Simulation summary

Ag1 Al1 Cu2 [F-43m]; MACE-MPA-0 (machine-learned potential) (remark: without LO-TO splitting); ω_max(Γ): 247 cm-1